Simulation summary

Na3VO4·3H2O [R3] by r2SCAN meta-GGA → theoretical direct gap E$_{g}$^dir 4.45 eV
BaRh$_{2}$Ge$_{2}$ [I4/mmm] by r²SCAN with spin–orbit coupling (remark: The undoped crystal's own electrons and holes change the coefficient by 10 μV/K or more up to 10²¹ per cm³ at 300 K, up to 10²¹ at 600 K and up to 10²¹ at 900 K, and the second set's often at heavier doping and lower temperature too. Those values, of which some even have their sign reversed, hang on the overlap, and on giving electrons and holes the same relaxation time. HSE06 gives these bands no gap) → S$_{undoped}$(300 K) -1 uV/K, S$_{undoped}$(600 K) -3 uV/K, S$_{undoped}$(900 K) -5 uV/K
Ag$_{2}$Zn$_{3}$F$_{8}$ [C2/m], hole transport by r²SCAN with spin–orbit coupling (remark: The holes are so heavy that they may hop rather than move in bands, which the calculation assumes) → max. power factor/τ (T = 300 K) 15 ×10¹⁰ W/(m K² s), max. power factor/τ (T = 600 K) 14 ×10¹⁰ W/(m K² s), max. power factor/τ (T = 900 K) 13 ×10¹⁰ W/(m K² s)
Mg$_{2}$TaVO$_{6}$ [R3] by r²SCAN+U and HSE06 → position of the strongest infrared absorption band 406 cm^-1, highest infrared intensity among the vibrational modes 1660 km/mol, total integrated IR intensity 11126 km/mol, maximum polar LO phonon wavenumber 813 cm^-1